First-principles data

1. a-InGaZnO4 model prepared by cooling at 3 K/ps, In atom (with a share of the trapped electrons; neighbours O at 2.21, 2.26, 2.39, 2.40 and 2.40 Å; nearest metal Ga at 3.07 Å; 1.78 Å from the defect) at an O vacancy (charge 0; the missing O was bonded to 3 In and 1 Zn; nearest metals Zn at 1.7 Å, In at 1.8 Å, In at 2.6 Å, In at 3.1 Å and In at 3.3 Å): r2SCAN ΔSCF (remark: not checked against measurements; a learned potential made the glass) core-electron binding energy shift ΔCEBE of In 3d from the In mean in the defect-free film -0.65 eV
2. In-Zn-O in the amorphous phase (In:Zn at. ratio 1:1), In atom (with a share of the trapped electrons; neighbours O at 2.18, 2.21, 2.27, 2.35 and 2.41 Å; nearest metal Zn at 2.71 Å; 2.0 Å from the defect) at an O vacancy (charge 0; the missing O was bonded to 2 In and 3 Zn; nearest metals Zn at 1.7 Å, In at 2.0 Å, Zn at 2.2 Å, Zn at 2.6 Å and In at 2.6 Å): HSE06 ΔSCF on r2SCAN geometries (remark: not checked against measurements; a learned potential made the glass) core-electron binding energy shift ΔCEBE of In 3d from the In mean in the defect-free film -0.43 eV